Simulation summary

Q: What does HSE06 on r2SCAN geometries give for an In atom (neighbours O at 2.06, 2.12, 2.14 and 2.37 Å; nearest metal Zn at 2.80 Å; 1.93 Å from the defect) with the most spin in its sphere at an O vacancy with one H 3.1 Å away (charge 0; as H on metal; the missing O was bonded to 2 Ga and 1 Zn; the metals nearest to the vacant site are In at 1.9 Å, Zn at 2.2 Å, Ga at 2.7 Å, In at 3.0 Å and Ga at 3.1 Å) in a-InGaZnO (In:Ga:Zn = 1:1:2) (remark: a learned potential made the glass; it may ionize in a larger cell; this form is never the stable one in HSE06)?
A: The s-channel spin population in the atom's projector augmented-wave sphere is 0.153 electrons, the p component of the local spin magnetization in the PAW sphere is 0.076 electrons and the d component of the site-projected spin magnetisation (PAW sphere) is 0.010 electrons.

Task: estimate the LAK on r2SCAN geometries result for an O atom (neighbours Ga at 1.83 Å (which has 4 O), Ga at 1.85 Å (3 O), Ga at 1.90 Å (5 O); 3.36 Å from the defect) at an O vacancy holding one H (charge 0; as H on metal; the missing O was bonded to 3 Ga; nearest metals Ga at 1.6 Å, Ga at 1.7 Å, Ga at 2.3 Å, Ga at 3.3 Å and Ga at 3.4 Å) in Ga-Zn-O in the amorphous phase (Ga:Zn at. ratio 5:1) (remark: a learned potential made the glass; this form is never the stable one in HSE06).
Answer: s-channel spin population in the atom's projector augmented-wave sphere 0.007 electrons and p component of the local spin magnetization in the PAW sphere 0.057 electrons

Task: estimate the r2SCAN result for an O atom (neighbours Zn at 1.85 Å (which has 3 O), In at 2.10 Å (4 O), Ga at 2.14 Å (5 O), In at 2.19 Å (6 O); 2.54 Å from the defect) at an O vacancy with one H 2.8 Å away (charge 0; as H on metal; the missing O was bonded to 1 Ga and 3 Zn; the metals nearest to the vacant site are Zn at 1.9 Å, In at 2.2 Å, Zn at 2.6 Å, Zn at 2.7 Å and Zn at 3.1 Å) in amorphous InGaZnO$_{4}$ quenched at 3 K/ps (remark: a learned potential made the glass; it may ionize in a larger cell; this form is never the stable one in HSE06).
Answer: s-channel spin population in the atom's projector augmented-wave sphere 0.005 electrons and p component of the local spin magnetization in the PAW sphere 0.041 electrons

Q: What does r2SCAN give for a Zn atom (neighbours O at 1.94, 1.96, 2.00 and 2.09 Å; nearest metal Ga at 2.86 Å; 4.67 Å from the defect) at an O vacancy with one H 2.4 Å away (charge 0; as H on metal; the missing O was bonded to 1 Ga and 3 Zn; the metals nearest to the vacant site are Ga at 1.7 Å, Zn at 2.1 Å, Zn at 2.1 Å, Zn at 2.5 Å and Ga at 3.2 Å) in amorphous Ga-Zn oxide (Ga:Zn = 1:5) (remark: a learned potential made the glass; this form is never the stable one in HSE06)?
A: The s-channel spin population in the atom's projector augmented-wave sphere is 0.001 electrons, the p component of the local spin magnetization in the PAW sphere is 0.001 electrons and the d component of the site-projected spin magnetisation (PAW sphere) is 0.002 electrons.